At the MACE-MPA-0 (machine-learned potential) level, Sr3BAsO3 (No. 194) shows an enthalpy of formation of -2.47 eV per atom.
According to MACE-MPA-0+D3(BJ) (machine-learned potential), Ba2TiSnO6 (No. 123) ((001)-plane biaxial strain: -1.5%) has an E_strain of 6.213 meV/atom and an average of the two in-plane principal stresses (tension taken as positive) of -5.088 GPa.